DFT results

CaMgSi2O6 in non-crystalline form, reaction Mg-O + HF → Mg-F + H-O of one molecule with one Mg-O bond, at one 1.97 Å bond picked as typical, with the attacked Mg bonded to 4 O, and the leaving O to 1 Si and 2 Mg at angles of 112° and 125° to the bond, in the product / r2SCAN+rVV10 (remark: a learned potential made the glass; other bonds change too; the molecule falls apart with no barrier; the attacked bond doesn't fully break) / d(Mg–O) between the attacked and leaving atoms 2.23 Å / Mg(attacked)–F(molecule) distance 2.09 Å / F–H distance (F from the molecule, H the transferred atom) 1.37 Å / separation between the departing oxygen and the hydrogen being transferred 1.03 Å